{"compound": "palladium scandium fluoride PdScF6", "space_group": "No. 2", "system": "(10-1) facet, top layer F, then 2 F", "method": "r²SCAN", "depth of empty surface states below the conduction band minimum [eV]": 0.60, "azimuthally averaged tensile surface stress [N/m]": 0.7}
{"compound": "Y-Sn compound Y3Sn4", "space_group": "No. 63", "method": "r²SCAN", "Fermi-level DOS including spin-orbit effects [per eV per atom]": 0.32}
{"compound": "potassium bismuth copper sulfide KBi2CuS4", "space_group": "No. 36", "system": "F substituting for S, at (0, 0.43, 0.01), Wyckoff 4a", "method": "HSE06", "(+1/-3) level relative to the valence band maximum [eV]": 1.32, "(+1/-3) level's depth below the conduction band minimum [eV]": 0.18}
{"compound": "calcium magnesium selenide CaMg5Se6", "space_group": "No. 12", "system": "(10-1) facet, top layer Se, then CaMg5Se4", "method": "r²SCAN", "depth of empty surface states below the conduction band minimum [eV]": 0.14, "azimuthally averaged tensile surface stress [N/m]": 1.4}
{"compound": "CdZnSe2", "space_group": "I-42d", "system": "In on Cd's site", "method": "DD-RSH-CAM", "(+1/0) level relative to the valence band maximum [eV]": 2.44, "(+1/0) level's depth below the conduction band minimum [eV]": 0.02}
{"compound": "calcium manganese phosphide CaMn2P2", "space_group": "No. 139", "system": "(101) facet, top layer P, then Mn", "method": "r²SCAN", "surface relaxation Δz of the outer P atoms (relative to the slab center, outward positive) [Å]": 0.05}
{"compound": "platinum silicide Pt2Si", "space_group": "No. 189", "system": "(10-10) facet, top layer Pt, then Si", "method": "r²SCAN", "surface relaxation Δz of the outer Pt atoms (relative to the slab center, outward positive) [Å]": -0.15}
{"compound": "YPO4", "space_group": "No. 14", "system": "(001) facet, top layer a half-occupied layer of O, then Y, from the bulk band edges", "method": "HSE06", "VBM depth below vacuum [eV]": 8.76}